DFT results

Task: estimate the DFT-r2SCAN result for orthorhombic HoFeO3.
Answer: volumetric mass density 8.07 g/cm³ and formation energy ΔE_cp relative to the most competing phases -4 meV per atom
Measurements on it find a density of 7.96 g/cm³ (orthorhombic perovskite).

Task: estimate the r2SCAN with spin-orbit coupling result for InTeCl (Pm, No. 6).
Answer: α_R (CBM, r2SCAN) 0.01 eV Å and ΔE_valley (VBM, r2SCAN) 0.000 meV

Q: What does DFT-HSE06 give for K2P3 (Fmmm, No. 69)?
A: The calculated smallest valence-to-conduction band separation at the same k-point is 1.28 eV.

Q: What does DFT-r2SCAN give for NiCr2Se2S2 (C2/m, No. 12)?
A: The volumetric mass density is 5.19 g/cm³, the formation energy ΔE_cp relative to the most competing phases is -3 meV per atom and the cohesive energy E_c is 4.02 eV per atom.